DFT results

Calculations on gaseous Zr(NHMe)(OMe)3 (name: trimethoxo(methylamido)zirconium) with ωB97X-D3(BJ) yield a zero-point energy correction of 4.837 eV. With LAK on r2SCAN geometries, we obtain for a Zn atom (bonded to 4 O; 2.24 Å from the defect) at interstitial H (charge +1; as a hydroxyl; nearest metals Zn at 2.2 Å, Ga at 2.4 Å, In at 2.5 Å, In at 2.8 Å and In at 2.9 Å) in amorphous In-Ga-Zn-O (In:Ga:Zn = 5:1:3) (remark: such values missed their lab check; a learned potential made the glass) a QCC C_Q for Zn-67 of 19.7 MHz. Calculations on Cr on In's site in ZnInGaO4 (R3m) (ordered model, neutral, 3 unpaired electrons, 1e20 defects/cm³, 300 K, relaxation-time approximation) with r2SCAN + T-matrix and Boltzmann transport (remark: this method missed its lab check; leaves out scattering by the defect's spin or reorientation; the real, disordered material conducts heat much less well) yield a frequency at which the cumulative κL reaches 50% of its total of 1.7 THz and a phonon mean free path ℓ at which the normalised accumulated κ is 50% of 200 nm. With r2SCAN ΔSCF, we obtain for a Ga atom (with a share of the trapped electrons; neighbours O at 1.83, 1.86 and 1.89 Å; nearest metal In at 2.70 Å; 4.4 Å from the defect) at interstitial H (charge -1; as a hydroxyl; nearest metals In at 2.6 Å, Ga at 2.6 Å, In at 2.6 Å, Ga at 2.9 Å and Ga at 3.3 Å) in amorphous In-Ga-Zn-O (In:Ga:Zn = 1:2:1) (remark: not checked against measurements; a learned potential made the glass; metals trap two of the electrons, and in HSE06 such forms are almost never as stable as charge +1; includes a lasting rearrangement of the glass; without the cell's charged background, about 0.2 eV higher per unit of positive charge) a Ga 2p core-level shift (CLS) from the mean Ga binding energy in the pristine film of -0.10 eV. Calculations on the O-site N dopant in a-In2O3 (O site, pre-defect bonds to In of 2.02/2.10/2.16 Å, EF = EC, vs. ½N2 and ½O2) with r2SCAN meta-GGA (remark: a learned potential made the glass; not checked against measurements, and a related check on crystals missed; one site in one model; in a larger cell the conduction band may take its electrons) yield an energy required to form the defect in charge state -1 of 4.80 eV. Calculations on Sr3Ti2O7:Pb (Ruddlesden-Popper structure, 2 Pb in place of Sr per 2 f.u.) (lowest arrangement found, stress-free, space group P-1, the ideal Ruddlesden-Popper cell's axes a ≤ b, single domain at 0 K and fixed strain) with DFT (PBEsol) (remark: the same calculation in r2SCAN+rVV10 missed its lab check) yield a lowest principal static dielectric constant of 58.1, an intermediate principal static relative permittivity of 63.4 and a maximum static dielectric eigenvalue ε_max of 196. With ωB97M-V//r2SCAN+rVV10, we obtain for the reaction Hf* + 4 F* + 3 SiH4(g) → Hf vacancy + HfH3F(g) + 3 SiH3F(g) at a top Hf atom (originally bonded to 6 F) on HfF4(100) slab (cell area 1.52 nm²) (remark: r2SCAN+rVV10 missed its lab check on which materials etch) an overall reaction energy per atom removed of 6.91 eV. With HSE06 on r2SCAN geometries, we obtain for an O atom (bonded to 1 Ga and 3 Zn; 3.55 Å from the defect) at interstitial H (charge -1; as a hydroxyl; nearest metals Zn at 2.4 Å, Ga at 2.4 Å, Zn at 2.6 Å, Ga at 2.9 Å and Zn at 3.2 Å) in amorphous In-Ga-Zn-O (In:Ga:Zn = 1:3:6) (remark: such values missed their lab check; a learned potential made the glass; it may ionize in a larger cell; metals trap two of the electrons, and in HSE06 such forms are almost never as stable as charge +1) a ¹⁷O quadrupolar coupling constant C_Q of -3.34 MHz. With PBE0-D3(BJ)//ωB97X-D3(BJ), we obtain for the electron-induced heterolysis SiCl2(SH) → SiCl2⁺ + SH⁻ in the gas phase (remark: not checked against measurements) a 0 K thermochemical threshold energy of 9.46 eV. With ωB97M-V//ωB97X-D3(BJ), we obtain for the gas-phase dissociative electron attachment e⁻ + MnI → Mn + I⁻ (remark: not checked against measurements) a 0 K thermochemical threshold energy of -0.96 eV. Calculations on Cu_{Al} in cubic ruthenium aluminide (Pm-3m, cubic) with RPBE + defect scattering theory (remark: not checked against measurements) yield a Δρ0/c in the dilute limit of 5.95 μΩ cm per at.%. With rev-vdW-DF2, we obtain for CH2NH2(ads) on Mo3Si(110) with Si termination a q_Bader(ads) of -0.54 e, a work-function difference between the surface with and without the adsorbate, one adsorbate per 1.35 nm² of -0.55 eV and a maximum harmonic vibrational wavenumber of the adsorbate of 3419 cm^-1.